Calculations on solute Ir atoms in trigonal Ta₂C (ditantalum carbide) (space group P3̄m1) (chemical potentials bounded by the elemental phases or spontaneous vacancy formation, competing compounds not considered) with PBEsol on r²SCAN geometries (remark: not checked against measurements) yield a Q_int (equilibrium, Ta-rich, from the most stable site) of 6.97 eV and a Q_int (equilibrium, C-rich, from the most stable site) of 7.97 eV. Calculations on the reaction Hf(NMe2)4* → Hf vacancy + Hf(NMe2)4(g) at a top Hf atom (originally bonded to 6 F; already out on the surface, 6.3 Å from its lattice site) on fluorinated monoclinic HfO₂(1̄11) surface at a F coverage of 18.3 nm⁻² (rebuilt surface geometry, in-plane cell area 1.31 nm²) with HSE06-D3(BJ)//r²SCAN+rVV10 (remark: not checked against measurements; includes a rearrangement of the surface; the surface has many rebuilt forms, and lower ones may exist; the surface is metastable, as it has a lower form) yield a desorption energy (E_des) of the etch product of 3.22 eV.